At the rev-vdW-DF2//r²SCAN+rVV10 level, the reaction Co(iPr-amd)2 → C16H33CoN4* + H* (by C-H scission, with the H going to the surface's N; Co(iPr-amd)2 = bis(N,N'-diisopropylacetamidinato)cobalt) on pristine (100) surface of TiN (1.78 nm² cell) (remark: r2SCAN+rVV10 missed its lab check on barriers; the adsorbed molecule has a nearly broken bond) shows an activation barrier relative to the adsorbed state of 1.12 eV. At the HSE06-D3(BJ)//r²SCAN+rVV10 level, the reaction O-H* + Si(nPr)(OMe)3 → O-Si(nPr)(OMe)2* + MeOH (Si(nPr)(OMe)3 = trimethoxy(propyl)silane) on β-Si3N4(0001) with mixed OH/NH termination (6.0 and 6.0 groups per nm², respectively) (1.50 nm² cell) (remark: r2SCAN+rVV10 missed its lab check on barriers; a lower path may exist; the slab has a lower form) shows an activation barrier relative to the adsorbed state of 1.21 eV and a transition-state energy relative to the separated reactants of 0.17 eV. At the rev-vdW-DF2//r²SCAN+rVV10 level, the reaction CHO2* + H2O → HCOOH + OH* at a full inhibitor layer of HCOOH (bound by HCOOH + OH* → CHO2* + H2O; 6.7 per nm²) on a-HfO2 slab with 6.7 surface OH per nm² (1.19 nm² cell) (remark: r2SCAN+rVV10 missed its lab check on layers' densities and losses; a higher saddle may lie on the way; an unconfirmed saddle; one patch of a glass that a learned potential made) shows an activation barrier relative to the adsorbed state of 1.20 eV and a transition-state energy relative to the separated reactants of 0.58 eV. According to HSE06-D3(BJ)//r²SCAN+rVV10, the reaction O-H* + Ir(MeCp)(chd) → O-Ir(chd)* + MeCpH (Ir(MeCp)(chd) = (1,3-cyclohexadiene)(methylcyclopentadienyl)iridium) on methylated amorphous SiO2 with 2.8 × 10¹⁴ Si-CH3/cm² and 1.4 × 10¹⁴ OH/cm² (SiOCH model) (1.45 nm² cell) (remark: r2SCAN+rVV10 missed its lab check on barriers; one patch of a glass that a learned potential made; the slab may have a lower form) has an activation barrier relative to the adsorbed state of 1.73 eV and a transition-state energy relative to the separated reactants of 0.82 eV.